First-principles data

According to PET-OMat-S (machine-learned potential), RbAgMgCl₄ in I4mm, no. 107 has a V/N of 28.4 Å³ per atom.
At the SOGGA level, Ag₃Al in Imm2, no. 44 shows a V/N of 16.0 Å³ per atom.
According to Hartree-Fock+SOC, ordered K₀.₂₅Rb₀.₇₅SrBi in I4mm, no. 107 has a V/N of 53.3 Å³ per atom.
According to r²SCAN, ordered ZnSe₀.₅Te₀.₅ in P4̄m2, no. 115 (under uniaxial strain of +1.5% in the [001] direction) has a V/N of 25.7 Å³ per atom.
According to PET-OMat-S (machine-learned potential), Mg₂Ru₂P in P4/mbm, no. 127 has a V/N of 16.0 Å³ per atom.
According to PBEsol, K₃Ag₂AuCl₆ in C2/m, no. 12 has a V/N of 37.1 Å³ per atom.
According to HSE06, Hf2N2Se in C2/m has a V/N of 15.0 Å³ per atom.
At the PET-OMAD-S (machine-learned potential) level, ZrNbCN in P4/mmm, no. 123 shows a V/N of 11.4 Å³ per atom.
According to HSE06, orthorhombic potassium cyanide in Pmmn, no. 59 has a V/N of 23.1 Å³ per atom.
According to GFN1-xTB (tight binding), ordered In₀.₅Al₀.₅P in R3m, no. 160 (biaxially strained by +1% in the (112̄0) plane) has a V/N of 24.2 Å³ per atom.
At the PET-MAD-S 1.6 (machine-learned potential) level, Li₂LuYSe₄ in P2/m, no. 10 shows a V/N of 22.6 Å³ per atom.
At the r²SCAN level, Sc4In2O in I4/mmm shows a V/N of 20.5 Å³ per atom.